First-principles data

## reaction Ru(cymene)(chd)* → Ru(cyclo[C(C(CH3)2)CHCHC(CH3)CHCH])(chd)* + H* on Ru(0001) precovered with 5.7 NH per nm², 1.59 nm² cell, chd: 1,3-cyclohexadiene, cymene: p-cymene
harmonic transition-state theory on RPBE//rev-vdW-DF2 results
remark: the barrier may be too high, as the path starts above the reactants' lowest state; may be too fast, as any rise to the separated fragments isn't counted; the reactant is unbound in this method, so this means little
log10(kf/s⁻¹) at 200 °C: -11.6
log10(kf/s⁻¹) at 300 °C: -7.4
log10(kf/s⁻¹) at 400 °C: -4.4

## H-transfer step from adsorbed BH2F to the Mo(321) surface, BH2F* → BHF* + H*
harmonic transition-state theory on RPBE//rev-vdW-DF2 results
log10(kf/s⁻¹) at 200 °C: 12.5
log10(kf/s⁻¹) at 300 °C: 12.6
log10(kf/s⁻¹) at 400 °C: 12.7
log₁₀(k_−1/s⁻¹), reverse step, per site with θ = 1 for each reacting adsorbate, T = 300 °C: 7.0
log10 of the reaction probability per incident gas molecule at 300 °C: 0.0

## decomposition of surface-bound CH3CH(CH3)OH to surface-bound CH3CH(CH2)OH and H on Rh(111) with 9.9 coadsorbed CO per nm², supercell area of 1.01 nm²
harmonic transition-state theory on RPBE//rev-vdW-DF2 results
remark: may be too fast, as any rise to the separated fragments isn't counted; the reactant is unbound in this method, so this means little
log10(kf/s⁻¹) at 200 °C: -1.2
log10(kf/s⁻¹) at 300 °C: 1.2
log10(kf/s⁻¹) at 400 °C: 2.9